First-principles data

Compound & Space group & System & Method & Result \\
\hline
ZnTiIrGa & F-43m & on the lattice of MgTiIrGa & LDA & calculated minimum direct band gap 0.568 eV \\
La2O2Se & I4/mmm & - & PBEsol & calculated minimum direct band gap 2.528 eV \\
trigonal GaAlAs2 & P3m1 & +0.5% biaxial strain in the (0001) plane & HSE06 & calculated minimum direct band gap 1.529 eV \\
monoclinic AgAuCl4 & C2/c & +2% biaxial strain in the (001) plane & HSE06+D3(BJ) & calculated minimum direct band gap 2.014 eV; total energy per atom referenced to zero strain 0.943 meV atom⁻¹; half-trace of the in-plane stress tensor (compression negative) 0.298 GPa \\